First-principles data

compound  space group  theory  theoretical E_g [eV]
trigonal IrZnBr₆  P3̄, #147  DFT-LDA  0.00